* NiAl (space group Pm-3m), I trapped at a vacancy of Ni, I next to 8 Al and 6 Ni: r2SCAN+rVV10 on rescaled r2SCAN geometries (remark: not checked against measurements; the lowest interstitial has a host atom off its site, which may take a high barrier to reach; the small cell strains the interstitial, raising its energy) interstitial I–vacancy binding energy without zero-point correction (positive = attractive) 4.34 eV, zero-point-corrected vacancy binding energy E_bind of interstitial I (ZPE from r2SCAN, positive when binding is favorable) 4.34 eV